{"compound": "Ga4Zn4YLa", "space_group": "Cmmm, orthorhombic", "method": "r²SCAN", "average distance from La to its 16 nearest neighbors [angstrom]": 3.298}
{"compound": "LaY2Ag6Al6", "space_group": "Fmmm", "method": "r²SCAN", "average distance from La to its 16 nearest neighbors [angstrom]": 3.437}